1. Au10Ga2Bi (space group P-1): r²SCAN DOS at E$_{F}$ with SOC 0.31 per eV per atom
2. Ba$_{2}$Pt$_{4}$SnSb$_{3}$ (space group P$\bar{4}$m2): r²SCAN DOS at E$_{F}$ with SOC 0.46 per eV per atom
3. IrAg$_{2}$Ga$_{8}$ (space group C2/m): r²SCAN DOS at E$_{F}$ with SOC 0.24 per eV per atom
4. AgGeTeS (space group Cm): r²SCAN+rVV10 DOS at E$_{F}$ with SOC 0.18 per eV per atom
5. Y$_{5}$IrSe$_{4}$ (space group I4/mmm): r²SCAN DOS at E$_{F}$ with SOC 0.50 per eV per atom
6. BaAu9In2 (space group R-3m): r²SCAN DOS at E$_{F}$ with SOC 0.37 per eV per atom
7. CaPt3B (space group P4mm): r²SCAN DOS at E$_{F}$ with SOC 0.34 per eV per atom, SOC-corrected cohesive energy 5.48 eV per atom
8. Pt$_{3}$CuAg$_{2}$ (space group P$\bar{3}$m1): r²SCAN DOS at E$_{F}$ with SOC 0.40 per eV per atom
9. TaFe2Ni9 (space group P4/mmm): r²SCAN DOS at E$_{F}$ with SOC 0.49 per eV per atom, SOC-corrected cohesive energy 4.99 eV per atom
10. AgGe$_{2}$Te$_{3}$ (space group Immm): r²SCAN+rVV10 DOS at E$_{F}$ with SOC 0.40 per eV per atom
11. Ta2MnRh9 (space group P4/mmm): r²SCAN DOS at E$_{F}$ with SOC 0.70 per eV per atom, SOC-corrected cohesive energy 5.97 eV per atom
12. Hf3Zr2As2 (space group C2/m): r²SCAN DOS at E$_{F}$ with SOC 0.73 per eV per atom